Within r²SCAN+rVV10, a free-standing (011) slab of polar orthorhombic (Pca21) ZrO2 with 8 cation layers ([001] polar axis, added O coverage of 3 per 38 Å² on each face, bound as peroxide) (remark: not checked against measurements; the bare film is only metastable) is found to have an IE shift vs. bare film (from bulk Ev, avg. of both faces) of 2.08 eV.

Within HSE06 on r²SCAN+rVV10 geometries, a free-standing (100) film of 6 cation layers cut from antipolar orthorhombic (Pbca) Hf0.5Zr0.5O2 (indexed on a 10.0 × 5.2 × 5.1 Å cell, Hf and Zr in alternate planes, with 2 HF taken up on each face per 27 Å² cell) (remark: not checked against measurements; the bare film is only metastable; sensitive to the arrangement of H) is found to have an IE shift vs. bare film (from bulk Ev, avg. of both faces) of 0.31 eV.

Within one-shot HSE06 on r²SCAN+rVV10 orbitals and geometries, a slab model of the monoclinic HfO2 (-101) surface (P21/c, free-standing, 8 cation layers) (NH3 coverage of 3 per 35 Å² on each side) (remark: not checked against measurements; some molecules are loosely bound and turn easily; sensitive to the arrangement of H) is found to have an IE shift vs. bare film (from bulk Ev, avg. of both faces) of -2.33 eV.